Simulation summary

Hf3ZrSe8 (I-42m) | HSE06@PBE | theoretical band gap 1.5 eV
KGaSe2 (I-42d), +0.8% biaxial strain in the (001) plane | HSE06@PBE | theoretical smallest direct gap 2.541 eV
GeSi3C3Sn (P3m1), at 3 GPa | WC | theoretical band gap 0.0 eV
Sr₃SnZr₂O₉ (#65), pressure: 12 GPa | r²SCAN | volume 13 Å³ per atom
FeSb (#194), non-spin-polarized | PBE | volume 17 Å³ per atom
TiNbO₄ (#51) | MACE-MPA-0 (machine-learned potential) (remark: without LO-TO splitting) | highest zone-center phonon 643 cm⁻¹
Ba₂ZnAs₂ (#72) | PBE+D4 (remark: doubtful: it includes the strain energy of another functional's geometry) | formation energy -0.9 eV per atom
ScIn₃B₃ (#160) | PBEsol | lattice constant a 8.631 Å | lattice constant c 6.609 Å | density 4.929 g/cm³ | mean distance to the nearest neighbour 2.018 Å | shortest distance from In to its first shell of neighbours 2.228 Å | longest distance from In to its first shell of neighbours 2.441 Å
Mn2FeCo (Pmm2) | PBEsol (remark: doubtful) | volume 10 Å³ per atom
ordered Sn₀.₅Ge₀.₅Se (#123) | MACE-MPA-0 (machine-learned potential) | volume 25 Å³ per atom
Sr₂TiNbO₆ (#123), +3% isotropic strain within the (001) plane | r²SCAN | lowest optical phonon at the zone centre (negative if imaginary) 70.07 cm⁻¹
BiRuV₂O₆ (#146) | revTPSS (remark: not the ground state) | theoretical band gap 0.0 eV
Cd₂SiMoO₇ (#8) | PBEsol (remark: doubtful) | hole mass (harmonic mean over directions) 3.182 m_e
Ta₃CrVC₅ (#160) | PBE (remark: doubtful) | density of states within about 0.2 eV of the Fermi level 0.410 states/eV per atom | largest spin moment on one atom 1.838 μB
Tl₂InI₃ (#65) | WC | hole mass (harmonic mean over directions) 0.300 m_e
MgSn2O5 (Cmcm), +1% uniaxial strain along [010] | rigid-ion Morse (force field) | volume 13 Å³ per atom
ordered Hf₀.₇₅Ti₀.₂₅O₂ (#21) | LAK | volume 13 Å³ per atom
PtNiSi (#216) | PBEsol | formation energy -0.2 eV per atom
wurtzite BP (P63mc) | LDA | lowest optical phonon at the zone centre (negative if imaginary) 212.9 cm⁻¹
zinc blende AlAs, -1% isotropic strain within the (001) plane | PBE | energy relative to the unstrained cell 1.640 meV/atom | mean in-plane stress, positive in tension -1.108 GPa
Pb₅C₄Ge (#156) | RPBE (remark: doubtful: it includes the strain energy of another functional's geometry) | formation energy 1.2 eV per atom
TiHfCN (#123) | PBEsol | density of states within about 0.2 eV of the Fermi level 0.279 states/eV per atom | mean Fermi velocity 6.936 10⁵ m/s | shear modulus (Hill average) 199.6 GPa | Young's modulus (Hill average) 482.6 GPa | elastic constant C11 558.1 GPa | elastic constant C12 189.3 GPa
Au₃Ag₃Sn₂ (#25), +1.6% uniaxial strain parallel to [010] | PET-OMAD-S (machine-learned potential) | energy relative to the unstrained cell 0.909 meV/atom | uniaxial stress, positive in tension 0.920 GPa
ordered Ga₀.₅Al₀.₅BN₂ (#156), -3% isotropic strain within the (0001) plane | PBEsol | strain normal to the (0001) plane 0.860 %